DFT results

According to HSE06, a P–N defect pair (P_{C}–N_{C}) in 4H-silicon carbide (4H polytype, charge +1, spin 1/2, on the hexagonal site of C and the hexagonal site of C, about C1 symmetry, nucleus: Si with 2 C at 1.85 Å, 1 N at 1.88 Å and 1 P at 2.20 Å, with the most spin) (remark: sensitive to the k-mesh) has an atomic spin population (Voronoi partitioning) of 0.231 electrons, a Ns↑ − Ns↓ in the atom's PAW sphere of 0.011 electrons, a PAW-sphere p spin population of the atom of 0.066 electrons and an atomic d spin population ρd (PAW sphere) of 0.024 electrons.
At the r2SCAN on HSE06 geometries level, a Ru atom occupying a Hf lattice site (Ru_{Hf}) in m-hafnium oxide (charge -3, spin 1/2, about C1 symmetry, nucleus: Hf with 7 O at 2.07 to 2.33 Å and 1 Ru at 2.67 Å, 2.67 Å from the atom with the most spin) (remark: this charge is never the stable one) shows an atomic spin population (Voronoi partitioning) of -0.016 electrons.
At the PBEsol on HSE06 geometries level, Fe on Si's site in beta-Si3N4 (space group P63/m) (charge -1, spin 5/2, about Cs symmetry, nucleus: Si with 4 N at 1.69 to 1.75 Å, 3.11 Å from the atom with the most spin, mean of 2 alike) shows an atomic spin population (Voronoi partitioning) of 0.021 electrons.
According to HSE06, an interstitial W atom (W_{i}) in diamond cubic silicon (charge +1, spin 1/2, about C3v symmetry, nucleus: Si with 4 Si at 2.35 to 2.36 Å, 4.53 Å from the atom with the most spin, mean of 3 alike) (remark: sensitive to the k-mesh) has an atomic spin population (Voronoi partitioning) of 0.004 electrons, a Ns↑ − Ns↓ in the atom's PAW sphere of 0.001 electrons and a PAW-sphere p spin population of the atom of 0.001 electrons.